Simulation summary

Formula & Space group & System & Theory & Remark & Result \\
\hline
MgZr3Ir2NiIn2 & Amm2 & - & SevenNet-0 (machine-learned potential) & doubtful: it relaxed to a cell whose proportions differ from the given one's by over 8% & polycrystalline shear modulus in the Voigt-Reuss-Hill approximation 20.96 GPa; modulus of elasticity (Hill average) 59.34 GPa; Poisson's ratio from the Hill-averaged bulk and shear moduli 0.415; aggregate compressional wave velocity V$_{P}$ 3.905 km/s; transverse wave speed c$_{T}$ in a polycrystalline solid 1.487 km/s; Debye temperature from elastic wave velocities 188.6 K \\
Rh$_{5}$Ge & C2/m & +1.5% biaxial strain in the (001) plane & r²SCAN & - & unit-cell parameter a 4.737 angstrom; unit-cell edge length b 8.243 angstrom; unit-cell edge length c 4.601 angstrom; volumetric mass density 11.54 g/cm³; nearest-neighbor distance averaged over all atoms 2.671 angstrom; minimum first-shell coordination distance d$_{min}$ of Ge 2.664 angstrom \\
ordered Mg$_{0.8}$Zn$_{0.2}$S & R3m & - & GGA-PBEsol & without LO-TO splitting & highest Γ-point phonon frequency 411 1/cm \\
PdAg & Pmmn & - & HSE & - & volume per atom 16.2 Å³ per atom \\